First-principles data

Compound & Space group & Method & Remark & Result \\
\hline
CaMg$_{11}$Al & C2/m, no. 12 & r2SCAN & metallic, and in good metals electrons carry most of the heat & bulk modulus divided by modulus of rigidity 1.46; longitudinal speed of sound 6.42 km/s; sound velocity v$_T$ (shear mode) 3.84 km/s; mean acoustic wave velocity 4.25 km/s; θ$_{Debye}$ 441 K; minimal lattice thermal conductivity (k$_{min}$) 0.96 W/mK \\
ordered SrGe$_{0.75}$Si$_{0.25}$ & Pmm2, no. 25 & r2SCAN & - & Sr-4d N(E$_F$) per eV per Sr atom 0.30; Ge-4s N(E$_F$) per eV per Ge atom 0.028; Ge-4p N(E$_F$) per eV per Ge atom 0.15; Si-3p N(E$_F$) per eV per Si atom 0.13 \\
Rb$_2$PdBr$_3$F & Amm2, no. 38 & r2SCAN+rVV10 & - & formation energy per atom -1.59 eV per atom \\
Bi2AlCrO6 & R3 & r2SCAN+U & - & electron effective mass m* 0.47 mₑ \\